Calculated properties

- FeCoSi (No. 62): r2SCAN meta-GGA shear modulus G 51 GPa, E-modulus 140 GPa
- Ti₃Si (No. 194): the RPA on formation and cohesion (on r2SCAN's orbitals) (remark: from hcp Ti) compound formation energy from RPA total energies -0.43 eV/atom
- NaFeF3 (Cmcm), start: HSE06: spin-polarised G0W0 from HSE06 E(lowest unoccupied d) − E_CBM (G₀W₀/HSE06) 1.23 eV
- Mg₃Se₂S (No. 9): r2SCAN meta-GGA shear modulus G 19 GPa, E-modulus 50 GPa